Simulation summary

compound; symmetry; case; functional; remark; result
Ni₂Mo; Cmcm; in the MoRh₂ lattice; hybrid DFT (HSE06); -; DOS near EF (about ±0.2 eV) 0.650 states/eV per atom
Ir₅Ni; P6̄m2; -; DFT-PBEsol; without LO-TO splitting; top zone-centre optical mode 261 cm-1